Computed values

CuFe₂Zr₃ (space group Cmmm) by DFT-PBEsol -> atomic volume 15.8 Å³ per atom